- bixbyite-phase In2O3(111) after hydroxylation, with 3.4 OH/nm² in bridging positions, surface In atom (bonded to 5 O; 1.5 Å below the adsorbate-free surface's top heavy atom) beside the adsorbed product of the step O-H* + AlCl3 → O-AlCl2* + HCl, at a coverage of 0.56/nm²: HSE06 ΔSCF on r2SCAN+rVV10 geometries (remark: its lab check passed, but had no case like this; its calibration, in a metal, may not carry over; the product may have lower forms) core-level In 3d5/2 binding energy (from the vacuum level of the adsorbate-free surface, calibrated to one measured line) 448.82 eV